DFT results

According to r2SCAN+rVV10, the ligand transfer F* + AlCl2(CH3) → Cl* + AlFCl(CH3), which hands Cl to a top Zr atom (originally bonded to 5 F and 3 O) on F-covered monoclinic ZrO2(-111), 18.0 F atoms/nm² (1.33 nm² surface cell) (remark: not checked against measurements; the starting site has a lower form; the surface is metastable, as it has a lower form) has an energy of the most strongly bound state found relative to the separated reactants of -1.77 eV and an energy of the separated products relative to the most strongly bound state found of 1.93 eV.

At the DD-RSH-CAM level, substitutional Pt on the Bi site in rhombohedral Bi2Se3 in R-3m, No. 166 (remark: spin-orbit coupling matters here, and is left out; less sure for a partly filled d or f shell; this method missed its lab check) shows a (-1/+1) thermodynamic transition level above the valence band edge of 0.56 eV and a (-1/+1) thermodynamic transition level below the conduction band edge of 0.18 eV.

According to r2SCAN+rVV10, a 6-layer stack of BN in Ab Bc Ca Bc Ab Bc stacking (stacking order: bottom → top, anions: uppercase) (remark: not checked against measurements) has a change in average atomic-site electrostatic potential from layer 1 to layer 2 (numbered from the bottom up) of 143.4 mV, an interlayer charge transfer (electrons moving from layer 1 up to layer 2) of -3.27 ×10¹² cm⁻², a change in average atomic-site electrostatic potential from layer 2 to layer 3 (numbered from the bottom up) of 122.5 mV, an interlayer charge transfer (electrons moving from layer 2 up to layer 3) of -3.25 ×10¹² cm⁻², a change in average atomic-site electrostatic potential from layer 3 to layer 4 (numbered from the bottom up) of -121.1 mV and an interlayer charge transfer (electrons moving from layer 3 up to layer 4) of 3.26 ×10¹² cm⁻².

At the LC-ωPBE-D3(BJ)/SMD//B3LYP-D4 level, the aqueous-phase hydrolysis of the Zr-O linkage by water in the Zr(OH)3-OZr(OH)3 cluster representing ZrO2 (hydrolysis pathway, in pure water, 6 extra water molecules treated explicitly) (remark: this method missed its lab check; includes the metal's uptake of water; the metal may hold too few waters; forms with a further bridge, which can be much lower, were left out) shows a reactant-complex free energy at 25 °C, referenced to the free reactants of -100.2 kJ mol⁻¹, a relative Gibbs free energy of the Zr–O cleavage TS at 25 °C (separated reactants = 0) of -57.4 kJ mol⁻¹ and a Gibbs energy ΔG of the post-reactive complex relative to the reactants at infinite separation (25 °C) of -70.9 kJ mol⁻¹.

According to PBEsol ΔSCF on HSE06 geometries, an O atom (bonded to 2 Ge at 1.77 to 1.80 Å with an angle of 134°; 3.5 Å from the defect's centre; 0.3 Å into the Ge from the interface) at a Ge dangling bond (backed by three Ge) (charge -1; 2.0 Å into the Ge from the interface) in a stack of atomistic model 2 of GeO2 on the (001) surface of germanium (remark: atoms' shifts narrowly missed their lab check; one small model of the interface) has a defect-induced shift in the O 1s binding energy of the same atom of -0.34 eV, an initial-state contribution to the O 1s core-level shift relative to the same atom without the defect of -0.30 eV and a final-state contribution to the O 1s core-level shift relative to the same atom without the defect of -0.04 eV.

According to r2SCAN, Fd-3m diamond containing 1.4×10²¹ cm⁻³ of substitutional Ga (0.781% of all C sites) (neutral dopants on a regular lattice, r2SCAN cell of the dopant-free crystal) has a mean normal strain (εxx + εyy + εzz)/3 on freeing the cell of 0.506 % and a linear lattice dilation per unit dopant density of 3.65 Å3.

According to HISS, Mg on Hf's site next to a vacancy of O in HfZrO4 in Pc (on the O site with 2 Hf + 1 Zr neighbours at a mean 2.11 Å, net spin 1 μB at charge -1 and 0 μB at charge -2, in a metastable form at charge -2) (remark: the host also self-traps holes; such values missed their lab check) has a vertical transition energy for radiative hole capture, initial charge state -2 of 4.44 eV and a vertical hole photoionization energy of the defect in charge state -1 of 6.42 eV.

At the PBEsol on HSE06 geometries level, substitutional Ti on the Hf site neighboring an O vacancy in HfO4Si in I4_1/amd, No. 141 (charge +1, spin 1/2, about Cs symmetry, nucleus: Si with 4 O at 1.63 to 1.65 Å, 3.56 Å from the atom with the most spin) shows an integrated spin magnetization in the atom's Voronoi volume of 0.003 electrons.